First-principles data

amorphous SiO2 with 4.1 OH per nm², reaction O-H* + RuO4 → O-RuO3(OH)* at a full inhibitor layer of acetic acid (bound by AcOH + OH* → C2H3O2* + H2O; 3.4 per nm²), less one molecule per cell,, 1.45 nm² cell, gas at 10 Pa / transition-state theory on r2SCAN+rVV10 (remark: not checked against measurements; one patch of a glass that a learned potential made; the product can fall back, so it assumes a further step that takes 1 s; the slab has a lower form; with estimated vibrations) / log10 of the net rate per site in s⁻¹, ignoring competing reactions (150 °C): -19.7 / log10 of the net rate per site in s⁻¹, ignoring competing reactions (250 °C): -18.3 / log10 of the net rate per site in s⁻¹, ignoring competing reactions (350 °C): -17.3
bare tungsten(110), reaction MoOCl4 → MoOCl3* + Cl* at a full inhibitor layer of butylphosphonic acid (bound by BuPO3H2 → PC4H10O3* + ½ H2; 5.4 per nm²), surface cell area 1.48 nm², p = 10 Pa / transition-state theory on r2SCAN+rVV10 (remark: not checked against measurements; each molecule is taken to wait as the bound ion; from a constrained structure, not a true saddle; includes a rearrangement of the surface; the adsorbed precursor is ionized, so this holds only at about one per cell; the inhibitors move aside, over an unknown barrier; the product can fall back, so it assumes a further step that takes 1 s; the top may be a constrained point on the way into the layer; with estimated vibrations) / log10 of the net rate per site in s⁻¹, ignoring competing reactions (250 °C): -12.0 / log10 of the net rate per site in s⁻¹, ignoring competing reactions (400 °C): -9.6 / log10 of the net rate per site in s⁻¹, ignoring competing reactions (550 °C): -8.1
amorphous HfO2 surface with an OH density of 6.7 nm⁻², reaction HfCp(OMe)3 → Hf(C5H5)(OMe)2* + OMe* (HfCp(OMe)3 = (cyclopentadienyl)trimethoxohafnium), surface cell area 1.19 nm², p = 10 Pa / transition-state theory on ωB97M-V//r2SCAN+rVV10 (remark: r2SCAN+rVV10 missed its lab check on sticking probabilities; a lower path may exist; one patch of a glass that a learned potential made; the product can fall back, so it assumes a further step that takes 1 s; with estimated vibrations) / log10 of the net rate per site in s⁻¹, ignoring competing reactions (150 °C): -4.9 / log10 of the net rate per site in s⁻¹, ignoring competing reactions (250 °C): -3.8 / log10 of the net rate per site in s⁻¹, ignoring competing reactions (350 °C): -3.1 / log10 of the net rate per site in s⁻¹, ignoring competing reactions (450 °C): -3.2
bare Si(100), with buckled dimers (p(2×2)), reaction SiH3Me → SiH2Me* + H* (SiH3Me = methylsilane), 1.18 nm² cell, gas at 10 Pa / transition-state theory on r2SCAN+rVV10 (remark: this method missed its lab check on sticking probabilities; a lower path may exist) / log10 of the net rate per site in s⁻¹, ignoring competing reactions (150 °C): 4.0 / log10 of the net rate per site in s⁻¹, ignoring competing reactions (250 °C): 3.5 / log10 of the net rate per site in s⁻¹, ignoring competing reactions (350 °C): 3.1 / log10 of the net rate per site in s⁻¹, ignoring competing reactions (450 °C): 2.8
amorphous Al2O3 surface with an OH density of 7.2 nm⁻², reaction O-[C4H12NSi]* + MoO2Cl2 → O-MoOCl2(O[C4H12NSi])* at a full inhibitor layer of bis(dimethylamino)dimethylsilane (bound by SiMe2(NMe2)2 + H* → SiC4H12N* + C2H7N; 1.8 per nm²), less one molecule per cell,, surface cell area 1.11 nm², p = 10 Pa / transition-state theory on rev-vdW-DF2//r2SCAN+rVV10 (remark: not checked against measurements; an unconfirmed saddle; one patch of a glass that a learned potential made; other bonds change too; the product can fall back, so it assumes a further step that takes 1 s; the slab has a lower form; with estimated vibrations) / log10 of the net rate per site in s⁻¹, ignoring competing reactions (250 °C): -5.4 / log10 of the net rate per site in s⁻¹, ignoring competing reactions (400 °C): -7.3 / log10 of the net rate per site in s⁻¹, ignoring competing reactions (550 °C): -8.5
β-Si3N4(0001) surface terminated with 6.0 OH nm⁻² and 6.0 NH nm⁻², reaction Ru(tmm)(CO)3 → Ru(tmm)(CO)2* + CO (Ru(tmm)(CO)3 = tricarbonyl(trimethylenemethane)ruthenium) at a full inhibitor layer of bis(dimethylamino)dimethylsilane (bound by SiMe2(NMe2)2 + H* → SiC4H12N* + C2H7N; 2.0 per nm²), surface cell area 1.50 nm², p = 10 Pa / transition-state theory on rev-vdW-DF2//r2SCAN+rVV10 (remark: not checked against measurements; from a constrained structure, not a true saddle; the final products' energy is unknown; the slab has a lower form; with estimated vibrations) / log10 of the net rate per site in s⁻¹, ignoring competing reactions (150 °C): -42.5 / log10 of the net rate per site in s⁻¹, ignoring competing reactions (250 °C): -34.4 / log10 of the net rate per site in s⁻¹, ignoring competing reactions (350 °C): -28.9
bare copper(111), reaction SiH3(NiPr2) → C6H16NSi* + H* (by C-H scission; SiH3(NiPr2) = (diisopropylamino)silane) at a full inhibitor layer of aniline (bound by aniline → C6H6N* + ½ H2; 5.4 per nm²), less one molecule per cell,, surface cell area 1.48 nm², p = 10 Pa / transition-state theory on r2SCAN+rVV10 (remark: not checked against measurements; assumes that the H is carried off; with estimated vibrations) / log10 of the net rate per site in s⁻¹, ignoring competing reactions (150 °C): -26.1 / log10 of the net rate per site in s⁻¹, ignoring competing reactions (250 °C): -21.3 / log10 of the net rate per site in s⁻¹, ignoring competing reactions (350 °C): -18.1
bare ruthenium(0001), reaction MoCl5 → MoCl4* + Cl* at a full inhibitor layer of butylphosphonic acid (bound by BuPO3H2 → PC4H10O3* + ½ H2; 5.7 per nm²), surface cell area 1.57 nm², p = 10 Pa / transition-state theory on rev-vdW-DF2//r2SCAN+rVV10 (remark: not checked against measurements; each molecule is taken to wait as the bound ion; from a constrained structure, not a true saddle; the adsorbed precursor is ionized, so this holds only at about one per cell; the final products' energy is unknown; the inhibitors move aside, over an unknown barrier; the reference layer relaxed to a lower form; with estimated vibrations) / log10 of the net rate per site in s⁻¹, ignoring competing reactions (250 °C): -46.2 / log10 of the net rate per site in s⁻¹, ignoring competing reactions (400 °C): -35.4 / log10 of the net rate per site in s⁻¹, ignoring competing reactions (550 °C): -29.2
Si0.5Ge0.5(100)-(2×1) slab with one H adsorbed on each atom of the surface dimers, reaction Si-H* + GeH4 → Si-GeH3* + H2, surface cell area 1.22 nm², p = 10 Pa / transition-state theory on r2SCAN+rVV10 (remark: this method missed its lab check on sticking probabilities; one random arrangement of the alloy; other bonds change too; with estimated vibrations) / log10 of the net rate per site in s⁻¹, ignoring competing reactions (150 °C): -23.0 / log10 of the net rate per site in s⁻¹, ignoring competing reactions (250 °C): -18.1 / log10 of the net rate per site in s⁻¹, ignoring competing reactions (350 °C): -14.8 / log10 of the net rate per site in s⁻¹, ignoring competing reactions (450 °C): -12.4
clean (100) surface of TiN, reaction [C4H10O3P]* + Ru(tmm)(CO)3 → [C4H10O3P]Ru(tmm)(CO)2* + CO (Ru(tmm)(CO)3 = tricarbonyl(trimethylenemethane)ruthenium) at a full inhibitor layer of butylphosphonic acid (bound by BuPO3H2 → PC4H10O3* + ½ H2; 5.6 per nm²), less one molecule per cell,, surface cell area 1.78 nm², p = 10 Pa / transition-state theory on rev-vdW-DF2//r2SCAN+rVV10 (remark: not checked against measurements; from a constrained structure, not a true saddle; the final products' energy is unknown; with estimated vibrations) / log10 of the net rate per site in s⁻¹, ignoring competing reactions (150 °C): -48.4 / log10 of the net rate per site in s⁻¹, ignoring competing reactions (250 °C): -39.6 / log10 of the net rate per site in s⁻¹, ignoring competing reactions (350 °C): -33.6
bare molybdenum(110), reaction [C4H9S]* + SiH2(NEt2)2 → NEt2* + [C4H9S]SiH2(NEt2) (SiH2(NEt2)2 = bis(diethylamino)silane) at a full inhibitor layer of butanethiol (bound by BuSH → C4H9S* + ½ H2; 5.9 per nm²), surface cell area 1.54 nm², p = 10 Pa / transition-state theory on optB88-vdW//r2SCAN+rVV10 (remark: not checked against measurements; a structure isn't fully relaxed; from a constrained structure, not a true saddle; the final products' energy is unknown; with estimated vibrations) / log10 of the net rate per site in s⁻¹, ignoring competing reactions (150 °C): -83.3 / log10 of the net rate per site in s⁻¹, ignoring competing reactions (250 °C): -68.0 / log10 of the net rate per site in s⁻¹, ignoring competing reactions (350 °C): -57.6
bare platinum(111), reaction Hf(NMe2)4 → C8H23HfN4* + H* (by C-H scission; Hf(NMe2)4 = tetrakis(dimethylamido)hafnium), surface cell area 1.07 nm², p = 10 Pa / transition-state theory on rev-vdW-DF2//r2SCAN+rVV10 (remark: this method missed its lab check on sticking probabilities; assumes that the H is carried off; its electronic state is in doubt) / log10 of the net rate per site in s⁻¹, ignoring competing reactions (150 °C): 4.1 / log10 of the net rate per site in s⁻¹, ignoring competing reactions (250 °C): 4.1 / log10 of the net rate per site in s⁻¹, ignoring competing reactions (350 °C): 4.0 / log10 of the net rate per site in s⁻¹, ignoring competing reactions (450 °C): 4.0